Computed values

We ran DFT-r2SCAN on MgCdS2 (space group P-4m2) and found that its Voigt–Reuss–Hill shear modulus is 18.92 GPa, its Young's modulus (Voigt–Reuss–Hill average) is 51.36 GPa, its second-order elastic constant C11 is 92.45 GPa, its second-order elastic constant C12 is 35.77 GPa and its second-order elastic constant C13 is 52.97 GPa.
We ran MACE-MPA-0 (machine-learned potential) on Na₂LiSbS₄ (space group No. 5) and found that its Voigt–Reuss–Hill shear modulus is 6.35 GPa, its Young's modulus (Voigt–Reuss–Hill average) is 17.17 GPa, its largest normal-mode wavenumber at the simulation cell's Brillouin-zone center is 446.8 cm-1, its Hill-averaged Poisson ratio is 0.353, its longitudinal sound velocity vl (polycrystalline) is 3.332 km/s and its transverse acoustic velocity vT in polycrystalline form is 1.589 km/s.
When Rh2CoSi (space group I4/mmm) is calculated with PET-OMat-S (machine-learned potential), the Voigt–Reuss–Hill shear modulus is 63.24 GPa, the Young's modulus (Voigt–Reuss–Hill average) is 172.1 GPa, the second-order elastic constant C11 is 232.9 GPa, the second-order elastic constant C12 is 180.1 GPa, the second-order elastic constant C13 is 193.9 GPa and the second-order elastic constant C33 is 258.6 GPa.
We ran SevenNet-l3i5 (machine-learned potential) on Cr₅Al₂C₃ (space group No. 166) and found that its Voigt–Reuss–Hill shear modulus is 69.11 GPa, its Young's modulus (Voigt–Reuss–Hill average) is 185.8 GPa, its second-order elastic constant C11 is 274.1 GPa, its second-order elastic constant C12 is 150.7 GPa, its second-order elastic constant C13 is 155.2 GPa and its second-order elastic constant C33 is 329.9 GPa.
When Cd₃Zn₄S₃Te₄ (space group No. 160) is calculated with PET-OMat-S (machine-learned potential), the Voigt–Reuss–Hill shear modulus is 17.56 GPa, the Young's modulus (Voigt–Reuss–Hill average) is 46.49 GPa, the second-order elastic constant C11 is 67.06 GPa, the second-order elastic constant C12 is 30.79 GPa, the second-order elastic constant C13 is 28.31 GPa and the second-order elastic constant C33 is 89.33 GPa.
We ran PET-OMat-S (machine-learned potential) on Sr3SnH2 (space group Cmcm) and found that its Voigt–Reuss–Hill shear modulus is 18.84 GPa, its Young's modulus (Voigt–Reuss–Hill average) is 46.49 GPa, its Hill-averaged Poisson ratio is 0.234, its longitudinal sound velocity vl (polycrystalline) is 3.731 km/s, its transverse acoustic velocity vT in polycrystalline form is 2.198 km/s and its Debye temperature from elastic constants is 241.1 K.
When TaMo3Ir2Co2 (space group Fmm2) is calculated with PET-OMat-S (machine-learned potential), the Voigt–Reuss–Hill shear modulus is 103.0 GPa, the Young's modulus (Voigt–Reuss–Hill average) is 272.3 GPa, the Hill-averaged Poisson ratio is 0.322, the longitudinal sound velocity vl (polycrystalline) is 5.283 km/s, the transverse acoustic velocity vT in polycrystalline form is 2.705 km/s and the Debye temperature from elastic constants is 371.4 K.
We ran MEAM (force field) on Fe₅Co₄Ni (space group No. 83) and found that its Voigt–Reuss–Hill shear modulus is 72.54 GPa, its Young's modulus (Voigt–Reuss–Hill average) is 195.0 GPa, its second-order elastic constant C11 is 317.5 GPa, its second-order elastic constant C12 is 115.3 GPa, its second-order elastic constant C13 is 192.9 GPa and its second-order elastic constant C33 is 239.5 GPa.